Simulation summary

ordered Hf0.5Zr0.5N in P4/mmm, O-on-N substitution (O(N)) (next to 4 Hf and 2 Zr), 1/16 substitution
functional: DFT-PBEsol
substitution energy E_sub: -1.1 eV

AgSbSeTe in P3m1, Cl-on-Se substitution (Cl(Se)), doped at 1 in 9, biaxially strained by -2% in the (0001) plane
functional: DFT-PBE
remark: doubtful
substitution energy E_sub: -0.3 eV

Na2LiGaAs2 in Cmce, Si-on-As substitution (Si(As)) (site 1 of 2), 1/8 substitution
functional: PET-OMat-S (machine-learned potential)
substitution energy E_sub: 1.9 eV

Ge3Hf3N8 in P-6, Bi-on-Ge substitution (Bi(Ge)), 1/6 substitution
functional: DFT-PBE
substitution energy E_sub: 2.9 eV

ordered Mg0.75Zn0.25O in R-3m, N-on-O substitution (N(O)) (next to 6 Mg), 1/36 substitution
functional: DFT-r2SCAN
remark: doubtful: it includes the strain energy of another functional's geometry
substitution energy E_sub: 6.0 eV

Ge4SSe2Te in Pm, As substituting for Se (site 1 of 2), 1 in 8
functional: PET-MAD-S 1.6 (machine-learned potential)
remark: doubtful: it includes the strain energy of another functional's geometry
substitution energy E_sub: 0.9 eV

ScTaO4 in Pnc2, Hf-on-Sc substitution (Hf(Sc)), 1/4 substitution
functional: DFT-PBE
remark: doubtful: it includes the strain energy of another functional's geometry
substitution energy E_sub: 1.2 eV

NbVO5 in Cm, Hf-on-Nb substitution (Hf(Nb)), 1/4 substitution
functional: DFT-r2SCAN
remark: doubtful
substitution energy E_sub: 0.1 eV

KLaTa2O6 in Cmmm, P-on-O substitution (P(O)) (site 1 of 3), 1/18 substitution
functional: SevenNet-l3i5 (machine-learned potential)
substitution energy E_sub: 4.4 eV

ordered Ga0.75Al0.25As0.75Sb0.25 in Amm2, Pb-on-Al substitution (Pb(Al)), 1/4 substitution
functional: DFT-r2SCAN
remark: doubtful
substitution energy E_sub: 1.7 eV

beta-GaS in P63/mmc, Se substituting for S, 1 in 16
functional: r2SCAN+D3(BJ)
substitution energy E_sub: 0.3 eV

Hf4C3N in Pm-3m, Nb-on-Hf substitution (Nb(Hf)) (next to 6 C), 1/16 substitution
functional: PET-OMat-S (machine-learned potential)
substitution energy E_sub: 1.0 eV

TiGeO4 in Cmmm, Pd substituting for Ge, 1 in 4
functional: SevenNet-0+D3(BJ) (machine-learned potential)
substitution energy E_sub: 4.9 eV

Sc2Ge2Te5 in P-3m1, As-on-Te substitution (As(Te)) (next to 6 Ge), 1/20 substitution
functional: rev-vdW-DF2
substitution energy E_sub: 0.5 eV

Ta4W2CN5 in Pm, S-on-N substitution (S(N)) (site 5 of 5), 1/10 substitution
functional: WC
remark: doubtful: it includes the strain energy of another functional's geometry
substitution energy E_sub: 3.1 eV

antifluorite Li2Se in Fm-3m, I substituting for Se, 1 in 16
functional: DFT-r2SCAN
substitution energy E_sub: 2.7 eV

ordered WS0.25Se1.75 in P3m1, vanadium-on-W substitution (site 1 of 4), 1/12 substitution
functional: DFT-PBE
remark: doubtful: it includes the strain energy of another functional's geometry
substitution energy E_sub: -0.3 eV

ordered LiTa0.5Nb0.5O3 in R-3, Zr-on-Ta substitution (Zr(Ta)), 1/4 substitution
functional: DFT-PBE
substitution energy E_sub: 1.4 eV

LaCuOSe in P4/nmm, As-on-Se substitution (As(Se)), 1/8 substitution
functional: AM05
remark: doubtful: it includes the strain energy of another functional's geometry
substitution energy E_sub: 1.2 eV

M'-YTaO4 in P2/c, La-on-Y substitution (La(Y)), 1/4 substitution
functional: DFT-PBEsol
substitution energy E_sub: 0.4 eV

Cu3Sn in P6_3/mmc, Cd-on-Sn substitution (Cd(Sn)), 1/6 substitution
functional: PET-OMat-S (machine-learned potential)
substitution energy E_sub: 0.1 eV

scheelite LaNbO4, Sn-on-Nb substitution (Sn(Nb)), 1/4 substitution
functional: LAK
remark: doubtful: it includes the strain energy of another functional's geometry
substitution energy E_sub: 6.3 eV

Ga5AlN6 in Cm, Si-on-Ga substitution (Si(Ga)) (site 2 of 5), 1/20 substitution
functional: DFT-PBEsol
remark: doubtful: it includes the strain energy of another functional's geometry
substitution energy E_sub: 0.0 eV

spinel CdCr2O4, Al-on-Cd substitution (Al(Cd)), 1/4 substitution
functional: vdW-DF
remark: doubtful: it includes the strain energy of another functional's geometry
substitution energy E_sub: -2.2 eV

TaNbN in P31m, C-on-N substitution (C(N)) (site 2 of 2), 1/9 substitution
functional: DFT-PBEsol
substitution energy E_sub: 1.4 eV

BaGa2 in P4/nmm, Zn substituting for Ga (site 2 of 2), 1 in 16
functional: r2SCAN+D3(BJ)-ATM+SOC
remark: doubtful: it includes the strain energy of another functional's geometry
substitution energy E_sub: 0.6 eV

delafossite CuInO2 in R-3m, N substituting for O, 1 in 14
functional: DFT-PBEsol
substitution energy E_sub: 3.7 eV

PtAu in P-6m2, Cu-on-Au substitution (Cu(Au)), 1/18 substitution
functional: DFT-r2SCAN
substitution energy E_sub: -0.5 eV

ordered NbWS2.5Se1.5 in P3m1, Bi-on-Se substitution (Bi(Se)) (site 2 of 3), 1/9 substitution
functional: DFT (LDA)
remark: doubtful: it includes the strain energy of another functional's geometry
substitution energy E_sub: 1.6 eV

chalcopyrite LiGaTe2, Al-on-Ga substitution (Al(Ga)), 1/10 substitution
functional: DFT-PBEsol
substitution energy E_sub: -0.3 eV

InGa2N3 in P3m1, Sb-on-In substitution (Sb(In)) (site 2 of 2), 1/6 substitution
functional: PET-OMAD-S (machine-learned potential)
substitution energy E_sub: 1.7 eV

SnSi5Ge5C in Pm, Al-on-Si substitution (Al(Si)) (site 1 of 5), 1/10 substitution
functional: DFT-PBEsol
substitution energy E_sub: -1.0 eV